r2SCAN on r2SCAN+rVV10 geometries gives a C atom (in C4H13N2Si; bonded to 3 H and N; one of 4 alike) of the adsorbed product of the step O-H* + SiH(NMe2)3 → O-SiH(NMe2)2* + HNMe2 on hydroxyl-terminated alpha-Al2O3(0001) with 5.1 terminal and 5.1 bridging OH groups per square nanometer (surface coverage 0.73 nm⁻²) (remark: the product may have lower forms) a ground-state partial charge on C from Bader analysis of 0.24 e, a q_Bader(C) with the core hole (hole charge included) of -0.82 e, a number of electrons gained by the adsorbate on core-hole formation from Bader analysis, which overestimates the charge transfer of 0.13 and a highest minus lowest initial-state C 1s core-level shift (CLS) among like atoms of 0.23 eV.

HSE06 ΔSCF on r2SCAN+rVV10 geometries gives a surface Hf atom (bonded to 6 O, and to O of the adsorbate; 1.1 Å below the adsorbate-free surface's top heavy atom) beside reacted HCOOH (split into CHO2 (on Hf) and H (on O)) on clean monoclinic HfO2(001) slab (surface coverage 0.95 nm⁻²) (remark: its lab check passed, but had no case like this; the surface is metastable, as it has a lower form; its calibration, in a metal, may not carry over; other products may be lower; less sure for a transition metal in a compound) a Hf 4f7/2 BE (vs. E_vac of the adsorbate-free surface, one-point calibration to experiment) of 22.41 eV.